First-principles data

Calculations on ZnSc2O4 [Fd-3m] with r2SCAN yield a mean atomic volume of 11.9 Å³ per atom. With r2SCAN, we obtain for Mn2FeF6 [P4_2/mnm] a mass per unit volume of 4.08 g/cm³, an energy above the convex hull of competing phases of 2 meV per atom and a cohesive energy of 4.54 eV atom⁻¹. With r2SCAN, we obtain for Pt3Zn5Sn2 [P6_3/mmc] a mass per unit volume of 11.20 g/cm³, an energy above the convex hull of competing phases of 183 meV per atom, a cohesive energy of 3.39 eV atom⁻¹ and a density of states at the Fermi level of 0.29 per eV per atom. Calculations on PdSe2I6 [P-1] with optB86b-vdW yield an interchain Eb of 238 meV/Å and an energy of the isolated chain relative to the most stable bulk phase of 290 meV/Å. With r2SCAN, we obtain for a (01-12) slab of CsMg(BF4)3 [R-3] a γ_surf of 0.16 J/m2. With r2SCAN, we obtain for Sm2CrNiSi4 [Pmmn] (remark: 4f moments left out) a total magnetic moment per atom of 0.00 μB per atom. Calculations on crednerite CuMnO2 with r2SCAN yield a shear modulus of 45 GPa and a Young's modulus of 121 GPa. With r2SCAN, we obtain for RuIrSn6 [P-1] a formation energy of -0.14 eV atom⁻¹. Calculations on Al2SnO5 [Pnna] with r²SCAN+rVV10 yield a formation energy of -2.68 eV atom⁻¹. With r2SCAN, we obtain for Li3Y2Fe5Te10 [C2/m] a formation energy of -0.63 eV atom⁻¹. Calculations on Ta24Os5Au3 [Im-3] with r2SCAN yield a shear modulus of 120 GPa and a Young's modulus of 309 GPa. With r2SCAN, we obtain for Th3N4 (thorium(IV) nitride) [I-43d] a calculated minimum direct energy gap of 2.18 eV. With r²SCAN+rVV10, we obtain for NiTi2Te5 [P-3m1] a mean atomic volume of 24.7 Å³ per atom. With r²SCAN+U, we obtain for NaCo2F6 [P312] a formation energy of -2.42 eV atom⁻¹. With PBEsol, we obtain for Ti5Co2AgC5 [Pmma] a mean atomic volume of 10.7 Å³ per atom. Calculations on ScTiPt2 [Pmmn] with r2SCAN yield a total magnetic moment per atom of 0.00 μB per atom.